compound & space group & case & theory & elastic Debye temperature θ$_D$ [K] \\
\hline
Mg$_2$GeSiAs$_4$ & I$\bar{4}$ & - & HSE06 & 324.4 \\
Ba4SbTe2Cl & I4/mmm & - & PBEsol & 176.8 \\
IrCu$_2$ intermetallic & P$\bar{3}$m1 & - & PBEsol & 377.2 \\
tantalum oxide Ta$_2$O$_5$ & Cmmm & at 6 GPa & PBEsol & 411.2 \\
CsLi$_2$Bi intermetallic & Pmmn & - & SevenNet-0 (machine-learned potential) & 114.8 \\
LiAlI4 & I-4 & - & PBEsol & 91.05 \\
Ba$_4$PBiO & I4mm & - & PBEsol & 181.1 \\
Cu$_2$CaSiS$_4$ & I$\bar{4}$2m & - & PBEsol+U+D4 & 260.7 \\
ZrTaW$_8$ intermetallic & P$\bar{1}$ & - & PBEsol & 343.7 \\
Ba2SrAu & P4/mmm & - & PBEsol & 128.1 \\
cesium cadmium selenide Cs$_2$CdSe$_2$ & Ibam & - & MACE-MPA-0 (machine-learned potential) & 101.1 \\
K$_3$F$_2$Br & Immm & - & SG4 & 224.5 \\